{"compound": "InAl4Sb5", "space_group": "Imm2", "system": "(001) plane strained biaxially by +1.5%", "method": "r²SCAN", "distance from In to its farthest first-shell neighbor [Å]": 2.841, "ε_⊥ (normal to the (001) plane) [%]": -1.464}
{"compound": "Ta3Nb5Mo4", "space_group": "I4/mmm", "method": "SevenNet-l3i5 (machine-learned potential)", "E_form [eV per atom]": -0.11}
{"compound": "InGa3O6", "space_group": "Cm", "method": "r²SCAN+rVV10", "volume [A^3/atom]": 11.3}
{"compound": "Hf4CoAg", "space_group": "P4/mmm", "method": "optPBE-vdW", "magnetization M [μB per atom]": 0.07}
{"compound": "boron nitride (BN)", "space_group": "Fmm2", "system": "sheared by +3% between the [100] and [010] axes", "method": "LDA", "strain-induced change in total energy [meV per atom]": 0.316, "σ_shear [GPa]": 0.386}
{"compound": "NaK3TiS4", "space_group": "P-43m", "method": "LAK", "E_form [eV per atom]": -1.29}
{"compound": "Ba2SrCa3As6", "space_group": "R32", "method": "BEEF-vdW", "Hill shear modulus [GPa]": 23.05, "E_Hill [GPa]": 57.45, "ω_max(Γ) of the simulation cell [cm-1]": 213.4, "excess enthalpy over a mechanical mixture of P-6m2 BaCaAs2 and P-6m2 SrCaAs2 [meV per atom]": 5.524, "isotropic Poisson ratio (VRH)": 0.246, "longitudinal sound speed in the polycrystalline material [km s⁻¹]": 4.090}
{"compound": "CuAl2-type iron digermanide", "system": "-2.4% strain along the [001] axis, no transverse cell relaxation", "method": "r²SCAN", "average nearest-neighbour interatomic distance [Å]": 2.493, "shortest bond length from Fe to its first coordination sphere [Å]": 2.395, "distance from Fe to its farthest first-shell neighbor [Å]": 2.542}